Computed values

| Crystal | System | Method | Remark | Result |
|---|---|---|---|---|
| solid Y(C12H19N2)3 (C12H19N2 has SMILES CC(C)N=C(C#CC1CC1)[N-]C(C)C) | molecular crystal, space group P-1, 2 formula units per primitive cell, hypothetical packing copied from the Ho analogue, an ordered model of a disordered crystal | rev-vdW-DF2 | this method missed its lab check on differences between like compounds; this functional's sublimation energies depend on the pseudopotentials | sublimation energy excluding zero-point and thermal contributions 204.2 kJ/mol; sublimation enthalpy at 298 K from the static energy with a −2RT correction 199.2 kJ/mol; static sublimation energy without molecular relaxation 223.0 kJ/mol; energy change on relaxing an isolated molecule from its crystal geometry -18.8 kJ/mol |
| solid Al(C13H25N2)(Me)2 (C13H25N2 has SMILES CC(=CC(C)=NC(C)(C)C)[N-]C(C)(C)C) | molecular crystal, space group Fdd2, 2 formula units per primitive cell | rev-vdW-DF2 | this method missed its lab check on differences between like compounds; this functional's sublimation energies depend on the pseudopotentials | sublimation energy excluding zero-point and thermal contributions 118.2 kJ/mol; sublimation enthalpy at 298 K from the static energy with a −2RT correction 113.3 kJ/mol; static sublimation energy without molecular relaxation 120.6 kJ/mol; energy change on relaxing an isolated molecule from its crystal geometry -2.4 kJ/mol |
| solid Fe(phen)2(CNS)2 | molecular crystal, space group Pbcn, 4 formula units per primitive cell | r²SCAN-D4//rev-vdW-DF2 | the same calculation in rev-vdW-DF2 missed its lab check on differences between like compounds | sublimation energy excluding zero-point and thermal contributions 260.8 kJ/mol; sublimation enthalpy at 298 K from the static energy with a −2RT correction 255.9 kJ/mol; D4 term of the sublimation energy excluding zero-point and thermal effects 126.2 kJ/mol |
| solid Ru(C5Me5)(CO)2Cl | molecular crystal, space group P-1, 2 formula units per primitive cell, an ordered model of a disordered crystal | r²SCAN-D4//rev-vdW-DF2 | the same calculation in rev-vdW-DF2 missed its lab check on differences between like compounds | sublimation energy excluding zero-point and thermal contributions 106.9 kJ/mol; enthalpy of sublimation at 298 K 101.8 kJ/mol; D4 term of the sublimation energy excluding zero-point and thermal effects 56.7 kJ/mol |
| solid Cr(C11H12O)(CO)3 (C11H12O has SMILES C=C(C)C1Cc2ccccc2O1) | molecular crystal, space group P43212, 8 formula units per primitive cell | r²SCAN+rVV10//rev-vdW-DF2 | the same calculation in rev-vdW-DF2 missed its lab check on differences between like compounds | sublimation energy excluding zero-point and thermal contributions 130.8 kJ/mol; sublimation enthalpy at 298 K from the static energy with a −2RT correction 125.8 kJ/mol |
| solid Os(C10H22N2)O2 (C10H22N2 has SMILES CC(C)(C)[N-]CC[N-]C(C)(C)C) | molecular crystal, space group Pbcn, 4 formula units per primitive cell | rev-vdW-DF2 | this method missed its lab check on differences between like compounds; this functional's sublimation energies depend on the pseudopotentials | sublimation energy excluding zero-point and thermal contributions 119.8 kJ/mol; enthalpy of sublimation at 298 K 115.0 kJ/mol; static sublimation energy without molecular relaxation 123.8 kJ/mol; energy change on relaxing an isolated molecule from its crystal geometry -4.0 kJ/mol |
| solid Ca(C11H21N2)2 (C11H21N2 has SMILES CC(=CC(C)=NC(C)C)[N-]C(C)C) | molecular crystal, space group C2/c, 6 formula units per primitive cell | r²SCAN-D4//rev-vdW-DF2 | the same calculation in rev-vdW-DF2 missed its lab check on differences between like compounds | sublimation energy excluding zero-point and thermal contributions 133.6 kJ/mol; sublimation enthalpy at 298 K from the static energy with a −2RT correction 128.6 kJ/mol; D4 term of the sublimation energy excluding zero-point and thermal effects 93.7 kJ/mol |
| solid Ni(C7H18P2)2 (C7H18P2 has SMILES CP(C)CCCP(C)C) | molecular crystal, space group C2/c, 2 formula units per primitive cell | rev-vdW-DF2 | this method missed its lab check on differences between like compounds; this functional's sublimation energies depend on the pseudopotentials | sublimation energy excluding zero-point and thermal contributions 117.8 kJ/mol; sublimation enthalpy at 298 K from the static energy with a −2RT correction 112.8 kJ/mol; static sublimation energy without molecular relaxation 124.6 kJ/mol; energy change on relaxing an isolated molecule from its crystal geometry -6.8 kJ/mol |
| solid Fe(C10H14O2)(CO)3 (C10H14O2 has SMILES CCCC(=O)OC1=CC=CCC1) | molecular crystal, space group P21/c, 4 formula units per primitive cell | r²SCAN+rVV10//rev-vdW-DF2 | the same calculation in rev-vdW-DF2 missed its lab check on differences between like compounds | sublimation energy excluding zero-point and thermal contributions 118.7 kJ/mol; enthalpy of sublimation at 298 K 113.4 kJ/mol |
| solid Pd(C11H21N2)(allyl) (C11H21N2 has SMILES CC(=CC(C)=NC(C)C)[N-]C(C)C) | molecular crystal, space group P21/c, 4 formula units per primitive cell | r²SCAN+rVV10//rev-vdW-DF2 | the same calculation in rev-vdW-DF2 missed its lab check on differences between like compounds | sublimation energy excluding zero-point and thermal contributions 125.7 kJ/mol; sublimation enthalpy at 298 K from the static energy with a −2RT correction 120.8 kJ/mol |
| solid Cr(C9H12O3)(CO)3 (C9H12O3 has SMILES COc1cc(OC)cc(OC)c1) | molecular crystal, space group R3c, 2 formula units per primitive cell | r²SCAN+rVV10//rev-vdW-DF2 | the same calculation in rev-vdW-DF2 missed its lab check on differences between like compounds | sublimation energy excluding zero-point and thermal contributions 146.0 kJ/mol; enthalpy of sublimation at 298 K 139.2 kJ/mol |
| solid Fe(C16H28P)2 (C16H28P has SMILES CCCc1[p-]c(CCC)c(CCC)c1CCC) | molecular crystal, space group P21/c, 4 formula units per primitive cell, an ordered model of a disordered crystal | PBE0-D4//rev-vdW-DF2 | the same calculation in rev-vdW-DF2 missed its lab check on differences between like compounds | sublimation energy excluding zero-point and thermal contributions 146.5 kJ/mol; sublimation enthalpy at 298 K from the static energy with a −2RT correction 141.5 kJ/mol; D4 term of the sublimation energy excluding zero-point and thermal effects 185.4 kJ/mol |